Computed values

[rev-vdW-DF2] MgIn2Se4 in R-3m, rhombohedral, nanosheet, 2-layer-thick film: CBM depth below vacuum = 5.04 eV
[PBE] MnP in Pnma, orthorhombic, (100) face, 10.4 Å thin film (remark: doubtful): density of states N(E) averaged over approximately EF ± 0.2 eV = 0.938 states/eV per atom